Simulation summary

With r²SCAN, we obtain for interstitial C in monoclinic HfO2 [P21/c] (net spin 0 μB at charge +2 and 1 μB at charge +1) (remark: from an extrapolated curve; such barriers missed their lab check, and real ones can be far lower) a classical capture barrier from the configuration-coordinate curves (electron capture at charge +2) of 0.11 eV.